Calculated properties

r2SCAN+rVV10 run on NiCuAl2 [Fm-3m] finished: density of electronic states g(E) within roughly 0.2 eV on either side of the Fermi level = 0.219 states/eV per atom, avg. Fermi velocity v_F = 10.53 10⁵ m/s
N12 run on cubic PdGa [P2_13], (001) slab, 7.3 Å film finished: density of electronic states g(E) within roughly 0.2 eV on either side of the Fermi level = 0.326 states/eV per atom
HSE run on tetragonal V2NiCu [P4/mmm], (110) slab, 5.3 Å film finished: density of electronic states g(E) within roughly 0.2 eV on either side of the Fermi level = 0.633 states/eV per atom
GGA-PBEsol run on rhombohedral ScSnO2 [R-3m], (11-20) slab, 4.8 Å film finished: density of electronic states g(E) within roughly 0.2 eV on either side of the Fermi level = 0.174 states/eV per atom
r²SCAN run on LaIr2Ge2 [P4/nmm] finished: density of electronic states g(E) within roughly 0.2 eV on either side of the Fermi level = 0.533 states/eV per atom
r²SCAN run on hexagonal MnFe2Ni [P-6m2], (11-20) slab, 4.9 Å film finished: density of electronic states g(E) within roughly 0.2 eV on either side of the Fermi level = 0.723 states/eV per atom, spin polarization ratio near the Fermi energy = -60.79 %, largest local magnetic moment (spin contribution) = 4.224 Bohr magnetons
GGA-PBEsol run on tetragonal Zr2ZnIn [I4/mmm], (100) slab, 4.3 Å film finished: density of electronic states g(E) within roughly 0.2 eV on either side of the Fermi level = 1.835 states/eV per atom
TASK run on rhombohedral Ni3Ge2 [R-3m], (0001) slab, 6.1 Å film finished: density of electronic states g(E) within roughly 0.2 eV on either side of the Fermi level = 0.641 states/eV per atom
GGA-PBEsol run on NbW8, (100) film, about 10 Å thick finished: density of electronic states g(E) within roughly 0.2 eV on either side of the Fermi level = 0.715 states/eV per atom
TASK run on CaIrSn [P4/nmm], (100) surface, 4.4 Å film finished: density of electronic states g(E) within roughly 0.2 eV on either side of the Fermi level = 0.736 states/eV per atom
r²SCAN run on HfZrBi [Pnma], (100) surface, 11.2 Å film finished: density of electronic states g(E) within roughly 0.2 eV on either side of the Fermi level = 0.825 states/eV per atom
LDA run on hexagonal ScAgGe [P-62m], (10-10) slab, 7.9 Å film finished: density of electronic states g(E) within roughly 0.2 eV on either side of the Fermi level = 0.546 states/eV per atom
HSE run on rhombohedral CoPtGe4 [R-3m], (11-20) slab, 6.1 Å film finished: density of electronic states g(E) within roughly 0.2 eV on either side of the Fermi level = 0.411 states/eV per atom
HSE run on cubic RuPdZnGa [F-43m], (110) slab, 6.4 Å film finished: density of electronic states g(E) within roughly 0.2 eV on either side of the Fermi level = 0.393 states/eV per atom
BEEF-vdW run on Fe3Ge [Fm-3m], (110) surface, 8.0 Å film finished: density of electronic states g(E) within roughly 0.2 eV on either side of the Fermi level = 0.942 states/eV per atom, spin polarization ratio near the Fermi energy = -35.90 %, largest local magnetic moment (spin contribution) = 2.654 Bohr magnetons
BEEF-vdW run on monoclinic Fe2Ir [C2/m], (100) slab, 16.7 Å film finished: density of electronic states g(E) within roughly 0.2 eV on either side of the Fermi level = 1.068 states/eV per atom, spin polarization ratio near the Fermi energy = -5.94 %, largest local magnetic moment (spin contribution) = 2.940 Bohr magnetons
GGA-PBEsol run on Sc4SiTe3 [I4/mmm], (100) surface, 8.5 Å film finished: density of electronic states g(E) within roughly 0.2 eV on either side of the Fermi level = 0.464 states/eV per atom
LDA run on Pd2Ni, (001) film, about 12 Å thick ({110} on the underlying cubic axes), with Cu for the outermost Pd finished: density of electronic states g(E) within roughly 0.2 eV on either side of the Fermi level = 1.512 states/eV per atom, spin polarization ratio near the Fermi energy = -65.03 %, largest local magnetic moment (spin contribution) = 0.794 Bohr magnetons
vdW-DF3-opt2 run on trigonal Ta2NbWC2 [P3m1], (11-20) slab, 6.2 Å film finished: density of electronic states g(E) within roughly 0.2 eV on either side of the Fermi level = 0.797 states/eV per atom
LDA run on tetragonal RhCo3 [P4/mmm] finished: density of electronic states g(E) within roughly 0.2 eV on either side of the Fermi level = 1.575 states/eV per atom, avg. Fermi velocity v_F = 2.606 10⁵ m/s, spin polarization ratio near the Fermi energy = -16.09 %, largest local magnetic moment (spin contribution) = 1.559 Bohr magnetons
HISS run on cubic ZrCu2Ga [Fm-3m], (110) slab, 8.7 Å film finished: density of electronic states g(E) within roughly 0.2 eV on either side of the Fermi level = 0.279 states/eV per atom
r²SCAN run on tetragonal Zr4NiZn3 [P4/mmm], (110) slab, 4.6 Å film finished: density of electronic states g(E) within roughly 0.2 eV on either side of the Fermi level = 0.959 states/eV per atom
GGA-PBEsol run on tetragonal MgAg2Cu [I-4m2], (100) slab, 7.9 Å film finished: density of electronic states g(E) within roughly 0.2 eV on either side of the Fermi level = 0.317 states/eV per atom
r²SCAN run on TiMn2Ga3, (100) film, about 8 Å thick ({110} on the underlying tetragonal axes), with Zn for the outermost Ga (remark: doubtful) finished: density of electronic states g(E) within roughly 0.2 eV on either side of the Fermi level = 0.752 states/eV per atom, spin polarization ratio near the Fermi energy = -27.83 %, largest local magnetic moment (spin contribution) = 4.062 Bohr magnetons